r2SCAN predicts that Sn segregated at the Σ9 (114)[1-10] symmetric tilt grain boundary in bcc Mo (optimal segregation site, A = 0.84 nm² per solute atom) has a shortest Sn-Mo distance from the solute of 2.80 Å, a Bader charge of the Sn solute of -0.05 e and a Voronoi volume of the Sn solute of 20.3 Å³.

HSE06 predicts that Gd on Y's site in rhombohedral YOF (R-3m) (remark: a charge may not be stable; the carriers may be the host's own; the host's gap may be too narrow; 4f levels left out) has a transition level above valence band (-1/-2) of 6.31 eV and a transition level below conduction band (-1/-2) of 0.31 eV.

B3LYP-D4/C-PCM predicts that the second intermediate in the aqueous cleavage of the Si-Si bond of Si(SiH3)(OH)2-SiH3 (a cluster model of silicon) by NH3 (3 further explicit waters, etchant at 1 mol/L, associative path; at this point: with the bond broken and a new group on the center) has a Si-Si distance (bond to the leaving group) of 4.127 Å, a Si-N distance (new bond) of 1.846 Å and an angle between the new bond and the bond to the leaving group of 147 degrees.

r²SCAN on r²SCAN+rVV10 geometries gives the reaction Hf-N + NH3 → Hf-NH2 + H-N of one molecule with one Hf-N bond in a-Hf2Si2O5N2 (single typical bond, r = 2 Å, nearest neighbors 5 O + 1 N for the attacked Hf and 2 Si + 1 Hf for the leaving N, θ = 100° and 139° to the bond at that N) (remark: barely checked against measurements; a learned potential made the glass; other bonds change too; probably about 0.2 eV too low, to judge by coupled cluster on molecules; the search is unsure in glasses with a metal; the attacked bond doesn't fully break; a higher saddle may lie on the way) a transition-state energy (relative to the free gas and the empty glass) of 2.02 eV.

optB88-vdW//rev-vdW-DF2 gives the elementary step CH2NH2* → CHNH2* + H* on the Al-terminated (110) surface of γ-TiAl (remark: not checked against measurements) a reaction energy (each species adsorbed separately) of -0.06 eV.

r2SCAN gives Li interstitial at the 30° Shockley partial dislocation in cubic Ge (germanium) (Fd-3m, No. 227) (Burgers vector 1/6⟨112⟩, line along ⟨110⟩, glide plane (111), core structure: glide set, with its core atoms paired along the line, one defect per 16.1 Å of line) a distance from Li to its nearest atom (at the core, charge +1) of 2.79 Å, a Löwdin charge of Li (at the core, charge +1) of 0.77 e, a distance of its best site from the core's centre (charge +1) of 1.3 Å and an excess Voronoi volume of its best site in the clean core (charge +1) of 2.0 %.

HSE06-D3(BJ)//r²SCAN+rVV10 with a CCSD(T) cluster correction predicts that the reaction H(g) + Cl* → HCl(g) (abstraction by a radical) at a surface Si atom on Cl-covered Si(001)-2×1, strained by +1.5% in its plane (2.44 nm² cell) (remark: not checked against measurements) has an adsorption energy before reaction (negative if bound) of -0.01 eV, a reaction energy (from the separated reactants to the separated products) of -0.37 eV, a reaction energy (from the separated reactants to the adsorbed products, before desorption) of -0.51 eV and a desorption energy of the gaseous product of 0.14 eV.

r²SCAN+rVV10 predicts that Cl2 adsorbed on bare α-Al2O3(0001) (coverage 0.73 per nm², intact) (remark: at best metastable, as a reacted form is lower in r2SCAN+rVV10) has a deformation energy of the surface of 0.14 eV, a deformation energy of the adsorbate of 0.05 eV, an interaction energy of the deformed adsorbate and surface of -0.86 eV, a nonlocal dispersion term of the adsorption energy of -0.16 eV, a zero-point energy change on adsorption of 0.02 eV and a highest harmonic wavenumber of the adsorbate of 428 cm-1.

transition-state theory on PBE0-D3(BJ) gives the gas-phase reaction BiH2(NHtBu) → BiH2(NH2) + Me2C=CH2 (remark: not checked against measurements) a log10 of the high-pressure rate constant in s⁻¹ (200 °C) of -12.7, a log10 of the high-pressure rate constant in s⁻¹ (300 °C) of -8.1 and a log10 of the high-pressure rate constant in s⁻¹ (400 °C) of -4.9.

r²SCAN with HSE06 band edges gives a Sb-on-Dy substitution in bixbyite dysprosia (site 8a, first coordination shell 6 × O, average site–O distance 2.28 Å) (remark: such peaks were too low in GaN) an emission peak if radiative (hole capture at charge 0) of 1.59 eV.

r²SCAN+rVV10 predicts that ZrCl4/β-Si3N4(0001) with 6.0 F nm⁻² and 6.0 NH nm⁻² (0.67 intact molecules per nm²) has a deformation energy of the surface of 0.06 eV, a deformation energy of the adsorbate of 0.17 eV, an interaction energy of the deformed adsorbate and surface of -0.91 eV, a nonlocal dispersion term of the adsorption energy of -0.39 eV, a zero-point energy change on adsorption of 0.02 eV and a highest harmonic wavenumber of the adsorbate of 414 cm-1.

DD-r²SCAN + one-dimensional multiphonon theory with HSE06 coupling gives a P-on-Hf substitution in monoclinic hafnia (N↑ − N↓ equivalent to 1 μB at q = 0 and 0 μB at q = -1) (remark: one charge is never the lowest (negative U); the host also self-traps holes; other routes probably dominate; such values missed their lab check badly, and real capture can be far faster) a direct multiphonon capture cross-section at 300 K (hole capture at charge -1) of 2.6e-21 cm².

RPBE//rev-vdW-DF2 gives C-covered C54-TiSi2(111) surface with Si termination (atomic C adlayer) (surface cell area 1.36 nm²) (remark: not checked against measurements; the surface itself rearranges) a mean formation energy per adsorbate (5.1 per nm², against CH4(g) and H2(g)) of 2.04 eV, a mean formation energy per adsorbate (6.6 per nm², against CH4(g) and H2(g)) of 2.16 eV, a mean formation energy per adsorbate (10.3 per nm², against CH4(g) and H2(g)) of 2.36 eV and a mean formation energy per adsorbate (11.7 per nm², against CH4(g) and H2(g)) of 2.48 eV.

a collision-limit estimate on ωB97M(2)//PBE0-D3(BJ) gives the gas-phase reaction AgCl(CNMe) → AgCl + CNMe (CNMe: methyl isocyanide) (remark: not checked against measurements) a log10 of an upper bound on the high-pressure rate constant in s⁻¹ (200 °C) of -0.4, a log10 of an upper bound on the high-pressure rate constant in s⁻¹ (300 °C) of 2.7 and a log10 of an upper bound on the high-pressure rate constant in s⁻¹ (400 °C) of 4.9.

ωB97M-V/SMD//B3LYP-D4 gives the intermediate in the aqueous cleavage of the Y-O bond of Y(OH)F(H2O)-OY(OH)2(H2O) (a cluster model of Y2O3) by HF with H3O⁺ (3 further explicit waters, etchant at 1 mol/L, its parts already together, a path on which the metal first binds the new group; at this point: with the bond whole and a new group other than water on the metal) a Y-O Wiberg bond order (bond to the leaving group) of 0.47, an intrinsic atomic orbital charge on the central Y of 1.50 e and an intrinsic atomic orbital charge on the leaving O of -0.81 e.

r2SCAN predicts that wurtzite Al0.67Sc0.33N with La on 8.33% of the cation sites ((0001) film at -2% biaxial strain, one quasi-random Al28Sc16La4N48 cell, uniform polarization reversal through the layered hexagonal structure) (remark: not checked against measurements) has a switching barrier of 438.0 meV per formula unit, an energy of the reversed state relative to the start, with the dopants left in place of 11.3 meV per formula unit and a spontaneous polarization (half the charge switched along c) of 116.1 μC/cm².

ωB97M-V/SMD//B3LYP-D4 with no outer waters predicts that [Al(C2F3O2)(H2O)5]²⁺(aq) (octahedral, singlet, ligand bound by 1 carboxyl O; ligand, in any protonation state: trifluoroacetate) has a HOMO energy of -11.464 eV, a LUMO energy (may be a diffuse state) of 0.279 eV, a continuum solvation energy of -1036.0 kJ/mol and a dipole moment (about the center of mass) of 30.59 D.

optB88-vdW//rev-vdW-DF2 predicts that Al(CH3)3 adsorbed on Al-terminated θ-CuAl2(001) precovered with 2.2 dmap per nm² (1.83 nm² cell, dmap: 1-dimethylamino-2-propoxide) (remark: the same calculation in rev-vdW-DF2 missed its lab check on clean surfaces; the surface itself rearranges; the clean surface's cell may differ in width; it binds differently on the clean surface) has a change in adsorption energy from the clean surface (positive if weaker) of -0.25 eV.

PBEsol gives Cl substituting for W at the (103)[010] symmetric tilt grain boundary in C11b WSi2 (one solute atom per 1.00 nm²) (remark: not checked against measurements) a segregation energy from a substitutional site in bulk WSi2 (negative if bound) (most stable site) of -1.26 eV.

LDA gives w-AlN:(Si,C) with Si substituting 8.33% of cations and C substituting 8.33% of anions (zero stress, one Al44Si4C4N44 special quasirandom structure (SQS)) (remark: the same calculation in r2SCAN+rVV10 missed its lab check) an optical permittivity perpendicular to c of 4.66 and an optical permittivity along c of 4.90.

optB88-vdW//rev-vdW-DF2 gives CCHCH(C)O(ads) on Ir(111) (remark: the same calculation in rev-vdW-DF2 missed its lab check) a formation energy (against CH4(g), H2O(g) and H2(g)) of 5.43 eV.

r2SCAN gives the intrinsic stacking fault on (111) in a random fcc Al0.917Ge0.083 alloy (without segregation) (remark: this method missed its lab check) a fault energy of 122 mJ/m².

HSE06 on r²SCAN geometries gives an In atom (bonded to 5 O and 1 H; to 5 O without the defect; 1.90 Å from the defect) at interstitial H (charge -1; as H on metal; nearest metals Zn at 1.8 Å, In at 1.9 Å, In at 2.8 Å, Zn at 3.1 Å and Ga at 3.3 Å) in amorphous oxide with a metal composition of In:Ga:Zn = 3:1:2 (remark: such values missed their lab check, which had only other elements; a learned potential made the glass; usually not the lowest form at this charge) a quadrupole coupling C_Q of ¹¹⁵In of 265 MHz.

PBEsol on HSE06 geometries gives an O vacancy (charge 0; 4.4 Å into the amorphous SiO2 from the interface; nearest its centre are Si at 1.5 Å, Si at 1.5 Å and O at 2.5 Å) in a stack of a-SiO2 on a-InGaZnO4 (model 2) (remark: atoms' shifts narrowly missed their lab check; one small model of the interface) an initial-state Si 2p binding-energy shift caused by the defect (one atom 3.6 Å from the defect's centre) of 0.07 eV, an initial-state Si 2p binding-energy shift caused by the defect (one atom 4.0 Å from the defect's centre) of 0.03 eV, an initial-state O 1s binding-energy shift caused by the defect (one atom 4.0 Å from the defect's centre, the lower in value of 2 sorts there) of -0.03 eV and an initial-state O 1s binding-energy shift caused by the defect (one atom 4.0 Å from the defect's centre, the higher in value of 2 sorts there) of 0.03 eV.